Computed values

With HSE, we obtain for a (1 0 0)-oriented orthorhombic CaO6Sn2Sr surface (Pmn21) (terminated by 2 O over 2 Sn, from the bulk band edges) an ionization energy of 7.12 eV.
With r2SCAN+rVV10, we obtain for a neutral Se vacancy in ZrSe5 (Cmcm) (site 8f at 0 0.44 0.65, Se-rich) (remark: Another defect let the crystal relax to a form that is 6 meV per atom lower, so the crystal is unstable at 0 K, and these numbers are for the undistorted form) a defect formation energy of 1.09 eV.
With r2SCAN with HSE06 band edges, we obtain for an aluminum monovacancy (VAl) in orthorhombic dicalcium aluminate (Fmmm) (8g (0.32, 0, 0), in the defect's most favourable growth limit) a formation energy with the Fermi level at midgap of 0.36 eV.
With r2SCAN+rVV10, we obtain for monoclinic PtTe4V (C2/m) a net magnetic moment of the monolayer of 1.65 μB per formula unit, a vertical distance between the top and bottom atoms of a layer of 3.25 Å, a layer-to-layer distance in the crystal of 6.31 Å and a minimum interlayer atom–atom distance of 3.88 Å.
With r2SCAN+rVV10 with HSE06 band edges, we obtain for an oxygen monovacancy (VO) in ilmenite-type O3SnTi (remark: further charges may be stable) an unpaired-spin count for q = +2 of 0.00, an unpaired-spin count for q = +1 of 1 and an unpaired-spin count for q = 0 of 0.00.
With HSE, we obtain for a vacancy of La next to a vacancy of O in hexagonal La2O3 (P-3m1) an E_b (energy cost of separating the pair) for (V_La–V_O)[−] from V_La[3−] + V_O[2+] of 1.38 eV, an E_b (energy cost of separating the pair) for (V_La–V_O)[2−] from V_La[3−] + V_O[+] of 0.64 eV and an E_b (energy cost of separating the pair) for (V_La–V_O)[3−] from V_La[3−] + V_O[0] of -0.16 eV.
With r2SCAN+rVV10, we obtain for the (001) surface of Ca2ScHfBi4 (P2/m) (ending in half a plane of Ca over 2 Bi) a surface energy γ of 1.03 J/m^2.
Calculations on a (0 1 0)-oriented monoclinic CuF4Na2 surface (P21/c) (terminated by F over Na) with r²SCAN yield a calculated electronic band gap of the surface of 1.72 eV.
Calculations on carbon at the oxygen position next to interstitial copper (C_O–Cu_i) in corundum (aluminium oxide) with r²SCAN (remark: the host may rearrange around C_O–Cu_i(+3); a level of C_O–Cu_i may be missing) yield an E_b (energy cost of separating the pair) for (C_O–Cu_i)[3+] from C_O[2+] + Cu_i[+] of 1.08 eV.
Calculations on a phosphorus-on-sulfur antisite (PS) in rhombohedral HgIn4P4S (R3m) (at the chemical potential limit most favorable to the defect) with r2SCAN+rVV10 with HSE06 band edges yield a formation energy with the Fermi level at midgap of 0.54 eV.
Calculations on the (010) surface of Ba2GeP2 (P21/c) (ending in Ba over Ba and 2 P, from the bulk band edges) with r2SCAN+rVV10 yield an electron affinity χ of 1.89 eV.
Calculations on a (0 0 1)-oriented monoclinic N3Ti2Zr2 surface (C2/m) (terminated by Ti over N) with r²SCAN yield a surface energy γ of 2.12 J/m^2.
Calculations on the (1 0 0) surface plane of fluor-topaz (Al2F2O4Si) (terminated by half a plane of O2F4 over 2 Al, from the bulk band edges) with HSE yield an ionization energy of 11.33 eV.
With r2SCAN with HSE06 band edges, we obtain for barium at the potassium position (BaK) in tetragonal H4K2Mg (I4/mmm) a full width at half maximum of the emission band at 300 K for hole capture at charge 0 of 0.49 eV.
With r2SCAN+rVV10 with HSE06 band edges, we obtain for I vacancy in Re6Se7I4 (R3c) (site 6a at 0 0 0.14) (remark: further charges may be stable) a ZPL energy for electron capture by the 0 charge state of 1.42 eV, a reorganisation energy λ for electron capture by a centre of charge 0 of 0.08 eV, a mean energy of the phonons coupled to electron capture by a center of charge 0 of 27 meV, a Huang–Rhys factor S (lower bound, electron capture, q = 0) of 2.9, a configuration-coordinate crossing-point barrier for electron capture by the 0 charge state of 5.65 eV and a vertical emission energy for radiative electron capture by the 0 state of 1.34 eV.
Calculations on the (110) surface of KF·2H2O (Pmc21) (ending in H over 2 O) with r2SCAN+rVV10 yield a surface energy γ of 0.26 J/m^2.